Simulation summary

Formula, Space group, System, Functional, Remark, Result
amorphous Ga-Zn oxide (Ga:Zn = 1:2), -, "O atom (bonded to 3 Ga; 3.01 Å from the defect) at interstitial H (charge +1; as a hydroxyl; nearest metals Zn at 2.5 Å, Zn at 2.5 Å, Zn at 2.5 Å, Zn at 2.9 Å and Ga at 2.9 Å)", HSE06 on r2SCAN geometries, such values missed their lab check; a learned potential made the glass, nuclear quadrupole coupling constant C_Q of ¹⁷O 4.86 MHz
amorphous InGaZnO4, -, "O atom (bonded to 2 In and 1 Ga; 3.32 Å from the defect) at interstitial H (charge +1; as a hydroxyl; nearest metals In at 2.4 Å, In at 2.6 Å, Ga at 2.9 Å, In at 3.0 Å and Ga at 3.1 Å)", HSE06 on r2SCAN geometries, such values missed their lab check; a learned potential made the glass, nuclear quadrupole coupling constant C_Q of ¹⁷O 4.86 MHz
alpha-Al2O3, R-3c, "vacancy of O, net spin 0 μB at charge 0 and 1 μB at charge -1", HISS, one charge is never the lowest (negative U); this method missed its lab check, acceptor ionization energy (0/−) 8.68 eV; trap depth Ec − Et (0/−) 0.76 eV
gas-phase dissociative electron attachment e⁻ + GeMe2Cl2 → GeMe2Cl⁻ + Cl, -, -, B2GP-PLYP-D3(BJ)//ωB97X-D3(BJ), not checked against measurements, "Eth (thermochemical, 0 K) 2.28 eV"
"Cr(CO)6/Ru(0001), clean surface", -, "molecular adsorption, coverage 0.99 nm⁻²", vdW-DF2, "at best metastable, as a reacted form is lower in r2SCAN+rVV10", length of the shortest adsorbate-to-surface C-Ru bond 2.13 Å
vacuum-separated HfO2 (111) slab containing 5 cation planes and constructed from the non-centrosymmetric orthorhombic structure (space group Pca2_1), -, "polarization along c, H2O adsorbed on both sides, 4 per side per 45 Å² surface cell", LDA on r2SCAN+rVV10 geometries, not checked against measurements; includes the effect of the field from its faces' net charge, "surface excess energy per unit area relative to the parent crystal and gaseous H2O at 0 K, averaged over both sides -0.582 J m⁻²; E_rel w.r.t. monoclinic P21/c bulk and H2O(g) at 0 K -114.7 meV per cation"
"solution-phase oxidation by HO2⁻ of the Si–Si linkage in SiH2F–SiH3 (a cluster mimicking silicon, with water as solvent)", -, "3 additional explicit water molecules, 1 M etchant, stepwise oxidation", ωB97M-V/C-PCM//B3LYP-D4, this method missed its lab check; the change with temperature is unreliable, lg(k/s⁻¹) per bond from Eyring theory at 80 °C and c(etchant) = 1 mol/L 7.9
"hydroxylated monoclinic ZrO2(-111), with 4.5 bridging OH per nm²", -, "reaction O-H* + Ru(EtCp)2 → O-Ru(EtCp)* + EtCpH (Ru(EtCp)2 = bis(ethylcyclopentadienyl)ruthenium) at a full inhibitor layer of butanethiol (bound by BuSH + OH* → C4H9S* + H2O; 3.0 per nm²), 1.33 nm² cell, gas at 10 Pa", transition-state theory on HSE06-D3(BJ)//r2SCAN+rVV10, "not checked against measurements; from a constrained structure, not a true saddle; other bonds change too; with estimated vibrations", "log10 of the site-normalized net reaction rate in s⁻¹ at 150 °C, with competing channels neglected -36.1; log10 of the site-normalized net reaction rate in s⁻¹ at 250 °C, with competing channels neglected -29.6; log10 of the site-normalized net reaction rate in s⁻¹ at 350 °C, with competing channels neglected -25.1"
a 7-layer stack of BN in Ab Bc Ca Ab Bc Ca Ab stacking, -, "sites lettered from the bottom, anions in capitals", rev-vdW-DF2, not checked against measurements, VB edge position relative to E_vac on the upper side -5.196 eV; conduction band minimum relative to the top vacuum level -1.607 eV
"methylated amorphous SiO2 (a model of SiOCH), with 2.8 Si-CH3 and 1.4 OH per nm², carrying the product of Ru(chd)(CO)3 → Ru(chd)(CO)2* + CO", -, "reaction Ru(chd)(CO)2* + H2 → Ru(chd)(CO)2(H2) (which leaves the surface), simulation cell cross-section 1.45 nm²", HSE06-D3(BJ)//r2SCAN+rVV10, not checked against measurements; one patch of a glass that a learned potential made; the slab may have a lower form, "activation barrier relative to the adsorbed state 0.35 eV; transition-state energy relative to the separated reactants 0.24 eV; reaction energy to the adsorbed products, relative to the separated reactants -0.46 eV; reaction energy from the separated reactants to the separated products 0.16 eV; reaction energy for desorption of the gaseous product 0.62 eV"
cyclo[CH2CH2CHCHCH] adsorbed on Si-terminated C49-TiSi2(021) (axes a < c < b), -, -, rev-vdW-DF2, this method missed its lab check, formation energy referenced to gas-phase CH4 and H2 4.32 eV
A-type La2O3, -, "gallium interstitial, most stable configuration on the diffusion path", DFT (r2SCAN), a rival form or path lies close; not checked against measurements, "V_rel (q = +1, EF = VBM) 18.1 Å3; charge-state +1 relaxation volume, Fermi level pinned to the conduction band edge 18.4 Å3"
gallium nitride GaN, P63mc, "wurtzite phase, strained uniaxially along the (10-10) normal, zero transverse strain", DFT (PBEsol), -, true tensile stress at 1.2% strain 4.08 GPa; true tensile stress at 3% strain 9.84 GPa; true tensile stress at 6% strain 18.5 GPa; true tensile stress at 9% strain 25.8 GPa; true tensile stress at 12% strain 31.7 GPa; true tensile stress at 15% strain 35.4 GPa
a Si dangling bond (backed by two Si and one O) near the interface of HfO2 on Si(001), -, "0.4 Å into the Si from interface 1, the upper (001) face of Si against HfO2, total charge 0, reaction: Si-H → bare Si + H on a nearby anion", HISS, one path at one site in one model; the same calculation in HSE06 missed its lab check, ΔE‡ (forward) 1.96 eV
CsCl-type NiAl Σ3 (112)[1-10] symmetric tilt boundary with Ni replacing Al, -, 1.24 solute atoms/nm², DFT (r2SCAN), -, smallest distance between an nickel atom and any aluminum atom 2.37 Å; closest Ni-Ni approach 2.47 Å; extra boundary-normal displacement of the grains compared with the clean boundary (positive = expansion) -0.03 Å
Ta2C, P-3m1, W migration by the interstitial mechanism, DFT (r2SCAN), -, "tungsten Bader net charge in the minimum-energy state -1.25 e; m_W, lowest-energy state 0.0 Bohr magnetons; ground-state relaxation volume 24.2 Å3; shortest W-C distance in the lowest-energy state 2.41 Å; shortest W-Ta distance in the lowest-energy state 2.43 Å"
"In-Ga-Zn oxide (amorphous, 2:1:1 metal atomic ratio)", -, "Zn atom (bonded to 5 O; 2.48 Å from the defect) at interstitial H (charge -1; as a hydroxyl; nearest metals Zn at 2.5 Å, Zn at 2.6 Å, Ga at 2.7 Å, In at 2.8 Å and Ga at 3.0 Å)", HSE06 on r2SCAN geometries, "such values missed their lab check; a learned potential made the glass; the structure isn't a minimum in HSE06; metals trap two of the electrons, and in HSE06 such forms are almost never as stable as charge +1; includes a lasting rearrangement of the glass", ⁶⁷Zn C_Q -26.0 MHz
monoclinic Ga2O3, -, "zinc dopant on a gallium site, charge 0, spin 1/2, on the Ga site with 4 O at a mean 1.84 Å, about Cs symmetry, nucleus: Ga with 6 O at 1.88 to 2.10 Å, 4.35 Å from the atom with the most spin, mean of 2 alike", hybrid DFT (HSE06), the isotropic part lacks core polarization, ⁶⁹Ga principal hyperfine coupling constant (smallest in magnitude) -2.81 MHz; ⁶⁹Ga A-tensor eigenvalue of intermediate magnitude -3.56 MHz; largest-magnitude principal value of the ⁶⁹Ga hyperfine tensor -3.76 MHz
COH adsorbed on Mo/Si-terminated tetragonal MoSi2(110), -, -, r2SCAN+rVV10//rev-vdW-DF2, the same calculation in rev-vdW-DF2 missed its lab check, "ΔEf (vs. CH4(g), H2O(g), H2(g)) 1.43 eV"
"F-doped amorphous In-Ga-O (one F_O, In:Ga = 2:1)", -, "n-type limit (EF at the CBM), chemical potentials set by ½F2 and ½O2, original first shell of the O site: Ga at 1.90 Å, In at 2.14, 2.20 and 2.43 Å", HSE06 (relaxed in HSE06), a learned potential made the glass; not checked against measurements; one site in one model, E_f (q = +1) -1.20 eV
the reaction SiClI* → SiCl* + I* on Si-terminated NbSi2(10-12), -, -, RPBE//rev-vdW-DF2, the saddle has no imaginary mode on a rigid slab; the surface itself rearranges, transition-state energy relative to the adsorbed reactant 0.09 eV
(2×1) Ge(001) with H termination everywhere else, -, "band of the Ge-H stretch of GeH bonded to two Ge (one mode per cell) at the reacting site after the step GeH3* → GeH* + H2(g) (at the two atoms of one dimer (Ge-GeH3 and Ge-H)), supercell cross-section 2.6 nm²", r2SCAN+rVV10, the product may have lower forms, harmonic vibrational frequency 1812 cm⁻¹; 0→1 transition wavenumber (Morse oscillator estimate) 1730 cm⁻¹; vibrational wavenumber in the harmonic approximation with hydrogen exchanged for deuterium 1290 cm⁻¹
O vacancy with added N near the interface of orthorhombic Hf0.5Zr0.5O2(100) on amorphous SiO2, -, "0.7 Å from interface 1, on the orthorhombic Hf0.5Zr0.5O2 side", DFT (r2SCAN), one site in one model; shallow levels aren't counted; includes a wider rearrangement of the stack; its depth differs with its charge, most stable charge state for EF at the valence band maximum of orthorhombic Hf0.5Zr0.5O2 4 e; lowest-energy charge state with the Fermi level at the conduction-band minimum of orthorhombic Hf0.5Zr0.5O2 -1 e
"Si(100)-(2×1), with one H on each dimer atom", -, "reaction Si-H* + Ru(C6H6)(chd) → Si-Ru(chd)(C6H6·H)* (Ru(C6H6)(chd) = (benzene)(1,3-cyclohexadiene)ruthenium), 1.18 nm² cell", ωB97M-V//r2SCAN+rVV10, not checked against measurements, "reaction energy to the adsorbed products, relative to the separated reactants -0.72 eV"
"SiHCl3 on O-precovered Mo(110) (half monolayer, threefold hollows, 2×1 periodicity)", -, "molecular adsorption, coverage 0.89 nm⁻²", vdW-DF2, "not checked against measurements; at best metastable, as a reacted form is lower in r2SCAN+rVV10", E_ads (negative for stable adsorption) -0.43 eV
cubic Y2O3, Ia-3, "Si on Y's site next to a vacancy of O, in its lowest form at each charge", DFT (r2SCAN), its two charges lie on unlike sites or axes; not checked against measurements, "trap level Et − Ev (2+/+) 3.22 eV; pressure dependence of the (+2/+1) level above EV, d(ET − EV)/dP 24 meV/GPa; linear pressure coefficient of E_CBM − ε(+2/+1) 3 meV/GPa"
gas-phase dissociation ZrCl3(OMe)⁺ → ZrCl3⁺ + OCH3, -, -, ωB97M-V//ωB97X-D3(BJ), not checked against measurements, D(0 K) 2.28 eV
wurtzite AlN doped with 16.7% La on the cation sites, -, "(0001) film, εxx = εyy = +1%, single SQS cell (Al40La8N48)", r2SCAN+rVV10, -, effective coordination number around Al 3.9; average bond length lav of Al 1.923 Å; effective coordination number around La 4.1; average bond length lav of La 2.350 Å; effective coordination number around N 3.5; average bond length lav of N 1.933 Å
O⁻ + NiF⁺ ion-pair channel of gas-phase NiOF under electron impact, -, -, CCSD(T)//ωB97X-D3(BJ), not checked against measurements; some of this molecule's thresholds have a large triples correction, "Eth (thermochemical, 0 K) 12.00 eV"
"Na–Cs pair (neutral atoms, isolated)", -, "lowest state found, E(AB) − E(A) − E(B)", scalar-relativistic Hartree-Fock, not checked against measurements, pair potential V(r) at r = 2 Å 5.374 eV; pair potential V(r) at r = 2.2 Å 3.273 eV; pair potential V(r) at r = 2.4 Å 2.110 eV; pair potential V(r) at r = 2.6 Å 1.418 eV; pair potential V(r) at r = 2.8 Å 0.965 eV; pair potential V(r) at r = 3 Å 0.645 eV
Rh, Fm-3m, sulfur interstitial, LAK + defect scattering theory, -, dρ_0/dc (c → 0) 3.80 μΩ cm per at.%
intact H2 molecule in the interstitial space of amorphous In–Ga–Zn oxide (In/Ga/Zn = 10/1/1), -, void-adjacent site average, DFT (r2SCAN), a learned potential made the glass; not checked against measurements, minimum ΔE‡ for H2 → M–H + OH in one hop (charge state 0) 0.39 eV; lowest single-hop migration barrier of H2 in charge state 0 1.08 eV